Q: What does GGA-PBEsol give for Nb-site Cr (Cr_Nb) in A15 Nb3Ir (1 out of 24)?
A: The lattice constant a is 5.094 Å, the mean distance from the doped site to its 14 nearest neighbours is 2.931 Å and the change in volume per atom is -1.042 %.

Q: What does r²SCAN give for a (010)-oriented Fr4RbBr5 surface (space group Immm, no. 71) (10.9 Å thin film)?
A: The calculated band gap is 4.52 eV.

Q: What does mBEEF give for a neutral Cl self-interstitial (Cl_i) in KCdBiCl6 (space group P312, no. 149) (27-atom supercell)?
A: The net spin moment of the cell is 1 μB and the largest spin moment on one atom is 0.439 μB.

Task: estimate the LDA+U result for Ti-site Se (Se_Ti) in ilmenite nickel(II) titanate (1 out of 8) (remark: not the ground state).
Answer: net spin moment of the cell 16 μB and largest spin moment on one atom 1.721 μB

Task: estimate the HSE result for In2GaAs2Sb (space group Pmm2, no. 25) (remark: doubtful: the cell isn't fully relaxed).
Answer: calculated widest gap near the Fermi level 0.242 eV and calculated gap between filled and empty levels 0.242 eV

Q: What does HISS give for I substituting for Cl in CaYO2Cl (space group C2/m) (1 in 6)?
A: The calculated widest gap near the Fermi level is 6.223 eV and the calculated gap between filled and empty levels is 6.223 eV.

Task: estimate the HSE result for a neutral Se-site vacancy (V_Se) (site 2 of 2) in Zn4SSe3 (space group I-42m, no. 121) (32-atom supercell).
Answer: calculated widest gap near the Fermi level 2.441 eV and calculated gap between filled and empty levels 2.441 eV

Task: estimate the PBEsol+DMFT result for a (100)-oriented film of dinickel silicide (Ni2Si) (~8 Å thick, outermost Ni replaced by Pd).
Answer: largest lasting moment of a d shell in the paramagnet 0.034 μB, largest instantaneous moment of a d shell 0.980 μB and mass enhancement of the quasiparticles 1.164

Q: What does HSE give for a neutral Cu vacancy (site 1 of 4) in MgCu8In3 (space group P3m1) (36-atom cell)?
A: The density of states within about 0.4 eV of the Fermi level is 0.230 states/eV per atom.

Q: What does GGA-PBEsol give for Cu-site Co (Co_Cu) in Cu2NiAsS4 (space group I-42m, no. 121) (1 out of 8)?
A: The substitution energy is -0.09 eV.

Q: What does SevenNet-0 (machine-learned potential) give for Pb-site In (In_Pb) in PbBiO2F (space group P21/m, no. 11) (1 out of 6)?
A: The substitution energy is 0.08 eV.

Q: What does r²SCAN+rVV10 give for nickel phosphorus triselenide (NiPSe3) (space group C2/m, no. 12) (remark: not the ground state)?
A: The largest spin moment on one atom is 1.363 μB.